Relaxed structures from a DFT study of the aqueous cleavage of the Hf-O bond of Hf(OH)3-OHf(OH)3 (a cluster model of HfO2) by water; 3 further explicit waters, hydrolysis

They can include metastable forms and fragments. Learned potentials proposed many of the starting structures.

The reactants' complex (14 H, 2 Hf and 11 O atoms, singlet), relaxed in B3LYP-D4 in a continuum of water:
27
pbc="F F F"
O -2.989 2.564 -0.526
Hf -1.382 1.721 0.371
O -2.174 1.498 2.219
O -0.368 3.417 0.784
O 0.405 0.528 0.704
Hf 1.528 -1.128 -0.216
O 3.295 -0.414 0.485
O 1.404 -0.03 -1.953
O 1.511 -2.091 1.916
O 2.334 -2.792 -1.057
O -2.218 -0.329 -0.123
O -0.367 -2.044 -0.204
O -0.575 1.605 -1.758
H -3.103 2.753 -1.467
H -2.751 0.761 2.46
H 0.538 3.475 1.117
H 3.761 -0.569 1.316
H 1.566 -0.443 -2.813
H 0.641 -2.306 2.291
H -1.209 1.488 -2.48
H -1.519 -1.089 -0.193
H 0.198 0.961 -1.921
H -2.776 -0.38 -0.914
H 2.016 -1.663 2.627
H 0.924 0.913 1.428
H -0.514 -2.903 -0.623
H 1.825 -3.502 -1.471
